Computed values

formula; case; theory; remark; result
subsurface interstitial O under the Co/Si-terminated CoSi2(110) surface; 1.2 O atoms/nm², most stable site up to 2.15 Å deep; rev-vdW-DF2; -; "h_O above the clean-surface top atomic plane -1.98 Å; O–Si NN distance 1.69 Å; O–Co NN distance 1.95 Å; partial charge on O from Bader analysis -1.55 e"
atomic O on the Ir(111) surface; the most weakly bound atom of an adsorbed layer of 15.5 O atoms/nm² (9 per cell), with the others left on the surface, most stable site; rev-vdW-DF2; metastable, as a structure with a displaced host atom lies lower; "h_O above the clean-surface top atomic plane 1.36 Å; O–Ir NN distance 2.03 Å; distance from O to its nearest O neighbor in the adlayer 2.73 Å"